First-principles data

## cubic CuS (210) (space group #216)
r2SCAN results
E_surf: 0.6 J/m2

## ZnTiMoO6 (space group P-421m), (110) surface
r2SCAN results
E_surf: 0.7 J/m2